DFT results

According to HSE06 ΔSCF on r²SCAN geometries, a Sr substitutional on Hf next to interstitial Cu in monoclinic HfO2 (charge +1, atom: Sr with 7 O at 2.27 to 2.49 Å, part of the defect) (remark: such values missed their lab check, which had only other elements) has a Sr 3d core-level shift with respect to Sr_Hf in the -2 charge state of 0.82 eV. At the optB88-vdW//rev-vdW-DF2 level, Co(acac)3 adsorbed on Si-terminated CoSi2(111) precovered with 16.1 Si per nm² (1.49 nm² cell, acac: acetylacetonate) (remark: the same calculation in rev-vdW-DF2 missed its lab check on clean surfaces) shows a chemisorption or physisorption energy (negative if bound) of -1.95 eV. At the RPBE on rescaled PBEsol geometries level, the close-packed B-type step (triangular microfacet) on the Ti-terminated (111) surface of TiN (Fm-3m) (unreconstructed, one layer high, from the vicinal (221) surface with terraces 8.6 Å wide, lowest-energy edge termination in PBEsol at midway chemical potentials, whose least coordinated atom is Ti with 3 neighbours, with 0.67 more N atoms per period than the crystal and its terraces would have) (remark: such dipoles came out smaller than the few measured ones) shows a step dipole per period along the edge (positive values lower the work function) of 0.410 D. According to LAK with a full core hole on r²SCAN geometries, an O atom (of a hydroxyl; neighbours Zn at 1.93 Å (which has 5 O), In at 2.08 Å (6 O); H at 0.996 Å; 1.0 Å from the defect) at interstitial H (charge +1; as a hydroxyl; nearest metals In at 2.6 Å, In at 2.6 Å, Zn at 2.7 Å, In at 2.8 Å and In at 3.3 Å) in amorphous In-Ga-Zn oxide (In:Ga:Zn = 10:1:1) (1 eV broadening, energy scale calibrated to ZnO's measured peak) (remark: such values missed their lab check; a learned potential made the glass) has a rising-edge energy at 0.25 Mb in the O K-edge absorption spectrum of 532.96 eV, a center of mass of the O K-edge XAS spectrum between 528 and 548 eV of 539.90 eV, an O K-edge XANES peak energy (peak 1 of 3) of 535.8 eV, an O K-edge absorption peak energy (2nd of 3 peaks) of 538.7 eV and a photon energy at the 3rd of 3 O K-edge absorption maxima of 541.6 eV. At the DFT-r2SCAN level, Be on Si's site next to F on C's site in 4H-SiC (P63mc) (4H polytype, charge -1, on the C site with 4 Si at 1.89 Å and the Si site with 4 C at 1.89 to 1.90 Å, atom: Be with 3 C at 1.81 to 1.86 Å and 1 F at 1.93 Å, part of the defect) shows a ground-state Bader charge of Be of 1.65 e. At the transition-state theory on RPBE//r²SCAN+rVV10 level, the reaction Bi(CH3)3(g) → Bi(CH3)2* + CH3* (dissociative adsorption) at the two atoms of one dimer (bare As and bare As) on clean GaAs(001) with the c(4×4)β reconstruction (the dimer is the middle one of its block, 1.28 nm² cell) (remark: r2SCAN+rVV10 missed its lab check on barriers) shows a log10 of the gas-surface reaction rate in s⁻¹ per free site at a reactant gas pressure of 1 Torr and 400 °C of -15.5, a log10 of the gas-surface reaction rate in s⁻¹ per free site at a reactant gas pressure of 1 Torr and 550 °C of -12.2 and a log10 of the gas-surface reaction rate in s⁻¹ per free site at a reactant gas pressure of 1 Torr and 700 °C of -10.0. At the DFT-r2SCAN level, an H atom (neighbours Zn at 1.63 Å (which has 3 O), Ga at 1.77 Å (4 O); nearest O at 2.35 and 2.54 Å) at an O vacancy holding two H (charge 0; as two H on metals; the missing O was bonded to 2 Ga and 2 Zn; nearest metals Zn at 1.7 Å, Ga at 2.0 Å, Ga at 2.2 Å, Zn at 2.4 Å and Zn at 3.5 Å) in amorphous Ga-Zn oxide (Ga:Zn = 2:1) (remark: such values missed their lab check, which had only other elements; a learned potential made the glass) shows a ²H quadrupole coupling constant C_Q of 0.069 MHz and an electric-field-gradient (EFG) asymmetry η of 0.24. At the PBEsol on HSE06 geometries level, an Al substitutional on Y next to an O-site vacancy in C-type Y2O3 (charge +1, spin 1/2, on the Y site with 6 O at a mean 2.28 Å, about C1 symmetry, nucleus: O with 1 Al at 1.87 Å and 3 Y at 2.37 to 2.53 Å, 2.37 Å from the atom with the most spin) shows an isotropic ¹⁷O HFCC of -15.8 MHz, a ¹⁷O anisotropic hfi parameter (A∥ − a)/2 of -1.70 MHz, an e²qQ/h for ¹⁷O of -2.40 MHz and an integrated spin magnetization in the atom's Voronoi volume of 0.037 electrons. At the DFT-PBEsol level, Sc segregant at the N-terminated Mo(110)/TiN(111) coincidence interface (one solute atom per 0.98 nm², matched at 14:13 surface cells, rotated by 0.8°, TiN strained by 0.2% and -2.7%) (remark: the same calculation in r2SCAN missed its lab check; an idealized interface, with no sites tried inside the TiN; the fracture surfaces are metastable) shows a Rice-Wang embrittlement energy per solute atom, signed negative for embrittlers and positive for cohesion enhancers, solute ending up on the Mo fracture surface of 0.20 eV. According to optB88-vdW//rev-vdW-DF2, the Al(CH3)Cl2* → Al(CH3)Cl* + Cl* step on a θ-CuAl2(101) slab with mixed Al/Cu termination (remark: this method puts whole depositions too far uphill) has a reaction energy E_rxn, non-interacting separate adsorbates of 0.08 eV. At the PW6B95-D3(BJ)//ωB97X-D3(BJ) level, the gas-phase ligand exchange Ni(acac)2 + Al(CH3)3 → Ni(acac)(CH3) + Al(acac)(CH3)2 (acac: acetylacetonate) (remark: not checked against measurements; a ground state's spin is unsure) shows an enthalpy of the transition state at 298 K relative to the separated reactants for step 2 of 2 on the triplet pathway of -57.7 kJ mol⁻¹. At the transition-state theory on r²SCAN+rVV10 with RPBE's prefactor level, one adsorbed molybdenum atom at a step with a triangular microfacet (B type) on the (0001) surface of cobalt (remark: this method missed its lab check on barriers) shows a hopping rate per path along the step edge, at its foot, at 25 °C of 6e+08 s⁻¹, a hopping rate per path along the step edge, at its foot, at 100 °C of 3e+09 s⁻¹, a hopping rate per path along the step edge, at its foot, at 250 °C of 1.8e+10 s⁻¹ and a hopping rate per path along the step edge, at its foot, at 400 °C of 5e+10 s⁻¹. According to r²SCAN ΔSCF on r²SCAN+rVV10 geometries, a C atom (in C4H11O2Si; bonded to 3 H and O) of the adsorbed product of the step O-Si(nPr)(OMe)2* + H2O → O-Si(nPr)(OH)(OMe)* + MeOH (earlier: Si(nPr)(OMe)3 binds at O-H and loses OMe as MeOH) on SiO2(101) (α-cristobalite, single SiOH: 4.9 nm⁻²) (coverage 0.61 per nm²) (remark: not checked against measurements; the product may have lower forms) has a core-level C 1s binding-energy shift (relative to C bonded to 3 H and O in gaseous Si(nPr)(OMe)3, a mean over 3 such atoms) of -0.08 eV, an initial-state part of the C 1s shift (relative to C bonded to 3 H and O in gaseous Si(nPr)(OMe)3, a mean over 3 such atoms) of 0.60 eV and a final-state (screening) part of the C 1s shift (relative to C bonded to 3 H and O in gaseous Si(nPr)(OMe)3, a mean over 3 such atoms) of -0.68 eV. According to RPBE, Nb diffusion along the coincident-site Ru(0001)/TiN(111) heterointerface (Ti-terminated TiN) (matched at 16:13 surface cells, rotated by 13.9°, TiN strained by 0.3% and 0.3%) (remark: the same calculation in r2SCAN missed its lab check; an idealized interface) has a diffusion barrier of the Nb_RuV_Ru pair along [2-1-10] of 2.44 eV and a diffusion barrier of the Nb_RuV_Ru pair along [01-10] of 2.44 eV. According to DFT-r2SCAN, an ordered alloy formed by replacing 1 out of every 16 W atoms with Li in W (Im-3m) (neutral W15Li cell of symmetry Pm-3m, in tension along [100], other stresses relaxed) has a true stress σ at a tensile strain of 15% of 28.2 GPa and a true stress σ at a tensile strain of 17.5% of 27.5 GPa. At the r²SCAN+rVV10 level, a surface Si atom (bonded to 3 N, and to Cl of the adsorbate; 0.4 Å above the adsorbate-free surface's top heavy atom) beside reacted SiH2Cl2 (split into ClH2Si (on N) and Cl (on Si)) on clean (10-10) surface of β-Si3N4 (coverage 0.76 per nm²) (remark: other products may be lower) shows a shortest Si–N bond of 1.69 Å, a max. Si-N bond distance of 1.76 Å and a length of the Si-Cl bond to the adsorbed species of 2.04 Å. According to LC-ωPBE-D3(BJ)/SMD//B3LYP-D4, the cleavage of the Si–Si bond in the Si cluster model SiH(SiH3)2-SiH3 by aqueous OH⁻ (no further explicit waters, etchant at 1 mol/L, associative path) (remark: this method missed its lab check; the change with temperature is unreliable; with so few waters the barrier may be far off) has a log10 of the per-bond transition state theory rate in s⁻¹ at 80 °C in 1 M etchant of 6.6. According to DFT-r2SCAN, Sr/W co-substituted HfO2 (monoclinic, P21/c) with cation fractions of 3.12% and 3.12%, respectively (stress-free, one quasi-random Hf30SrWO64 cell) (remark: not checked against measurements) has a mean electronic dielectric constant of 4.61. According to r²SCAN on HSE06 geometries, a Cr substitutional on Si in zinc blende Si0.5Ge0.5 (F-43m) (an ordered alloy, charge -1, spin 3/2, about C3v symmetry, nucleus: Ge with 4 Si at 2.40 to 2.41 Å, 6.06 Å from the atom with the most spin, mean of 6 alike) (remark: may be spin-contaminated; the isotropic part lacks core polarization) has an isotropic ⁷³Ge hyperfine constant of 1.47 MHz and a uniaxial part (A∥ − A_iso)/2 of the Ge-73 hyperfine tensor of 0.27 MHz. According to r²SCAN ΔSCF, a Ga atom (neighbours O at 1.83, 1.83 and 1.85 Å; H at 1.62 Å; nearest metal Ga at 2.97 Å; 1.62 Å from the defect) at an O vacancy holding two H (charge 0; as two H on metals; the missing O was bonded to 1 In and 3 Zn; nearest metals Zn at 1.8 Å, In at 1.9 Å, Zn at 2.0 Å, Zn at 3.2 Å and Zn at 3.2 Å) in low-density amorphous structure of InGaZnO4 at 4.75 grams per cubic centimetre (remark: not checked against measurements; a learned potential made the glass; includes a lasting rearrangement of the glass) has a Ga 2p chemical shift in binding energy, referenced to the average of all Ga sites in the defect-free film of 0.07 eV. According to PBE0-D3(BJ)//ωB97X-D3(BJ), the gas-phase dissociative electron attachment e⁻ + ScCp2(SH) → ScCp2⁻ + SH (remark: not checked against measurements; a ground state's spin is unsure) has a thermochemical threshold Eth(0 K) of 3.70 eV. At the RPBE//rev-vdW-DF2 level, the reaction Ru(EtCp)2* → Ru(EtCp)* + (EtCp)* on Ru(10-15) precovered with 5.9 O per nm² (1.69 nm² cell) (remark: the layer rearranges into a higher form than its reference, and a lower one may exist; the search may have missed a lower arrangement of the layer) shows an Ea,app (from the gas-phase reactant) of 1.14 eV and a TS energy shift, covered minus clean surface, gas-referenced of 0.85 eV. At the ωB97X-D3(BJ) level, gaseous AsCl2(OiPr) (name: dichloro(isopropoxy)arsine) shows an arsenic–chlorine distance (centre to ligand) of 2.184 Å, a R_As–O of 1.733 Å, a ∠Cl–As–Cl of 97 deg and a Cl–As–O angle of 100 deg. According to DFT-HSE06, a Mg substitutional on Al next to a S substitutional on N in wurtzite AlN (P63mc) (charge +1, spin 1/2, about Cs symmetry, nucleus: Al with 4 N at 1.87 to 1.90 Å, 4.63 Å from the atom with the most spin, mean of 2 alike) has a ²⁷Al quadrupolar coupling constant of -2.48 MHz, an EFG asymmetry (Vxx − Vyy)/Vzz of 0.71, an integrated spin magnetization in the atom's Voronoi volume of 0.003 electrons, a p-orbital spin population in the atom's PAW sphere of 0.002 electrons and a Nd↑ − Nd↓ in the atom's PAW sphere of 0.001 electrons. At the ωB97M-V//ωB97X-D3(BJ) level, the gas-phase dissociation Co(CO)(NO)(NMe3) → Co(CO)(NO) + NMe3 (remark: not checked against measurements; spin-contaminated) shows an energy required to break the bond at T = 0 K of 1.25 eV. At the rev-vdW-DF2 level, CH3NCH2(ads) on NbSi2(10-12) with Si termination and a precoverage of 13.7 Si/nm² (1.53 nm² cell) (remark: this method missed its lab check on clean surfaces; the surface itself rearranges; the layer rearranges into a lower form than its reference) shows a chemisorption or physisorption energy (negative if bound) of -1.92 eV and a change in E_ads with respect to the pristine surface (positive = less strongly bound) of -0.08 eV. According to r²SCAN-D4//ωB97X-D3(BJ), the SiF(OH)3···H2O precursor complex on the gas-phase protolysis pathway to Si(OH)4 + HF (singlet) (remark: not checked against measurements) has a relative enthalpy at 298 K (vs. separated reactants) of -32.3 kJ mol⁻¹. At the ωB97X-D3(BJ) level, gaseous ScEt3 (name: triethylscandium) shows a Hirshfeld charge on Sc of 0.51 e and a Hirshfeld partial charge of each Et group of -0.17 e. At the optB86b-vdW on r²SCAN geometries level, a Mn substitutional on N in VN (P-6m2) (remark: not checked against measurements) shows a solution energy of Mn relative to bulk Mn and N2 of 7.07 eV. At the DD-PBE0 on HSE06 geometries level, a Be substitutional on Ga next to a Ga-site vacancy in wurtzite GaN (P63mc) (charge -2, spin 1, about C1 symmetry, nucleus: Ga with 4 N at 1.92 to 1.96 Å, 5.23 Å from the atom with the most spin) (remark: the isotropic part lacks core polarization) shows a ⁶⁹Ga isotropic hyperfine coupling of -48.1 MHz and an anisotropic part (A∥ − a_iso)/2 of the ⁶⁹Ga hyperfine interaction of 0.43 MHz. According to PBEsol on rescaled r²SCAN geometries, brittle cleavage along a (100) sheet of Ni solutes occupying Cu lattice sites in Cu (Fm-3m) (3.92 Ni per nm² or 1 per 4 primitive cells of the plane, neutral cell, cut between atomic planes 1.79 Å apart) (remark: not checked against measurements) has a relaxed work of separation W_sep (both surfaces combined) of 3.88 J/m2. At the DFT-HSE06 level, a Zr substitutional on La next to interstitial H in hexagonal La2O3 (P-3m1) (charge +1, spin 1/2, about C1 symmetry, nucleus: H with 1 O at 1.02 Å, 1 Zr at 2.42 Å and 3 La at 2.69 to 2.91 Å, part of the defect and with the most spin) (remark: this charge is never the stable one) shows a ¹H principal hyperfine coupling constant (smallest in magnitude) of -20.2 MHz, a ¹H principal hyperfine coupling constant (intermediate in magnitude) of -21.3 MHz and a strongest principal component of the ¹H hyperfine interaction of 64.0 MHz.